First-principles data

H2GeMoO6 (R-3, #148) by r2SCAN => reciprocal of the direction-averaged inverse hole effective mass 1.027 m_0
In4GaP5 (Imm2, #44), -3.6% axial strain along [001] at fixed cross-section by r2SCAN => reciprocal of the direction-averaged inverse hole effective mass 0.212 m_0, strain energy Es 10.86 meV/atom, uniaxial stress (tension positive) -3.926 GPa